DFT results

Crystal & Symmetry & System & Functional & Remark & Result \\
\hline
In₇P₅Sb₂ & R3m, No. 160 & - & PBEsol+D3(BJ) & doubtful: it includes the strain energy of another functional's geometry & heat of formation -0.05 eV/atom \\
ordered SrHf₀.₅Zr₀.₅O₃ & Pm, No. 6 & - & DFT-HSE06 & - & calculated band gap 5.19 eV \\
Ni₂LaSrN₂ & P-4m2, No. 115 & - & DFT-r2SCAN & - & calculated density 6.200 g/cm3; ⟨dNN⟩ 2.089 angstrom; unit-cell parameter a 3.655 angstrom; c lattice constant 7.459 angstrom; mean bond length between the Ni site and its 2 nearest neighbours 1.827 angstrom \\
Sr6As3ICl2 & C2/m & - & r²SCAN+SOC & doubtful & effective mass of electrons 0.45 mₑ \\
WVO₅ & Amm2, No. 38 & - & DFT-PBEsol & - & lowest zone-centre optic mode frequency (negative when imaginary) -415.1 1/cm \\
CdPbPAs & R3m & - & DFT-r2SCAN & - & mean atomic volume 28.5 Å^3/atom \\
Al2InGa & P4/mmm & - & rVV10 & doubtful & density of states within about 0.2 eV of the Fermi energy 0.448 states/eV per atom; average electron speed at the Fermi level 10.87 10⁵ m/s \\
Y2ZrScP2 & Immm & -1.6% biaxial strain in the (001) plane & DFT-r2SCAN & without LO-TO splitting & highest Γ-point phonon frequency 276 1/cm \\